## indium monosulfide (I4/mcm)
PET-MAD-S 1.6 (machine-learned potential) results
formation enthalpy: -0.60 eV atom⁻¹
experimental value: InS (Pnnm): formation enthalpy -138.1 kJ/mol (298.15 K)

## K4AuCuAs2 (C2/m)
SCAN results
remark: doubtful: it includes the strain energy of another functional's geometry
formation enthalpy: -0.56 eV atom⁻¹

## Pd2Au7 (P-31m)
HSE06 results
remark: doubtful: it includes the strain energy of another functional's geometry
formation enthalpy: -0.08 eV atom⁻¹

## Cs2CdGeSO3 (P1)
PBEsol+D3(BJ) results
remark: doubtful: it includes the strain energy of another functional's geometry
formation enthalpy: -1.52 eV atom⁻¹

## La₄NP₂Sb (Cmcm)
SG4 results
remark: doubtful: it includes the strain energy of another functional's geometry
formation enthalpy: -1.37 eV atom⁻¹

## BaGa₂Te₄ (Cccm)
vdW-DF3-opt2 results
formation enthalpy: -0.77 eV atom⁻¹

## Ba4SnGeO8 (Pm)
r2SCAN results
formation enthalpy: -2.58 eV atom⁻¹

## Cu₂Al₂Se₃Te (C2)
r2SCAN+rVV10 results
remark: doubtful: it includes the strain energy of another functional's geometry
formation enthalpy: -0.63 eV atom⁻¹

## BaSrHfS₄ (Cmmm)
LDA results
remark: doubtful: it includes the strain energy of another functional's geometry
formation enthalpy: -2.02 eV atom⁻¹

## Ti₃FeRh₂ (P4/mmm)
PBEsol results
formation enthalpy: -0.66 eV atom⁻¹

## Fe₅Ir (Cmmm)
SevenNet-l3i5 (machine-learned potential) results
formation enthalpy: -0.11 eV atom⁻¹

## Sc₅ZrRh₄ (P4/mmm)
PET-OMat-S (machine-learned potential) results
formation enthalpy: -0.79 eV atom⁻¹

## GaAl₂N₃ (Cc)
SevenNet-0 (machine-learned potential) results
formation enthalpy: -1.14 eV atom⁻¹

## MoRu₄Ni₃ (Pmm2)
HSE06 results
formation enthalpy: 0.21 eV atom⁻¹

## Nb₂Te₃ (P2₁/m)
optPBE-vdW results
remark: doubtful: it includes the strain energy of another functional's geometry
formation enthalpy: -0.41 eV atom⁻¹

## Ir6Rh6Ti3Al (Fmm2)
HSE06 results
formation enthalpy: -0.76 eV atom⁻¹

## HfZrPtSe₆ (Cm)
rVV10 results
formation enthalpy: -0.94 eV atom⁻¹

## Pt8Sn (I4/mmm)
r2SCAN+SOC results
remark: doubtful: it includes the strain energy of another functional's geometry
formation enthalpy: -0.14 eV atom⁻¹

## Ba₃Sr₃Ge₂O₂ (R3̄m)
vdW-DF2 results
formation enthalpy: -1.63 eV atom⁻¹

## HfTiBr₆ (P3̄1m)
rVV10 results
remark: doubtful
formation enthalpy: -1.57 eV atom⁻¹

## YAu₃Ga₂ (C2/m)
PET-MAD-S 1.6 (machine-learned potential) results
formation enthalpy: -0.57 eV atom⁻¹

## CuAuAgZn₄ (P2/m)
PET-OMat-S (machine-learned potential) results
formation enthalpy: -0.09 eV atom⁻¹

## Mg₄ZnSSe₄ (P1)
r2SCAN results
formation enthalpy: -1.37 eV atom⁻¹

## Hf6CN2 (P-31m)
PBEsol results
formation enthalpy: -1.12 eV atom⁻¹